{"formula": "ordered MgSe0.5Te0.5", "sg": "P3m1, #156", "xc": "WC", "mean atomic volume [Å³ per atom]": 30.2}